{"formula": "HF2⁻-induced splitting of the Si–N bond of the water-solvated silicon nitride cluster Si(OH)3-NH2", "case": "6 additional explicit H₂O, etchant at 1 mol L⁻¹, associative reaction path", "xc": "ωB97M-V/SMD//B3LYP-D4", "remark": "this method missed its lab check", "ΔGRC relative to isolated reactants (T = 25 °C) [kJ/mol]": 3.0, "Gibbs free energy of the first transition state (Si-F bond formation) relative to the separated reactants at 25 °C [kJ/mol]": 23.9, "Gibbs free energy of the intermediate (adduct) relative to the separated reactants at 25 °C [kJ/mol]": -28.5, "relative free energy of TS2 at 25 °C (Si-N cleavage, separated reactants taken as zero) [kJ/mol]": -20.7, "ΔG of the product complex vs. separated reactants (25 °C) [kJ/mol]": -39.5}
{"formula": "4H-SiC", "case": "defect pair of a Cl-for-C substitution and a P-for-Si substitution (ClC–PSi), 4H polytype, charge -1, spin 1/2, on the hexagonal site of C and the quasi-cubic site of Si, about C1 symmetry, nucleus: P with 3 C at 1.80 to 1.81 Å and 3 Si at 2.47 to 2.48 Å, part of the defect, 4.19 Å from the atom with the most spin", "xc": "hybrid DFT (HSE06)", "Voronoi spin population of the atom [electrons]": 0.004, "l = 1 component of the spin population in the atom's PAW sphere [electrons]": 0.002, "Nd↑ − Nd↓ in the atom's PAW sphere [electrons]": 0.001}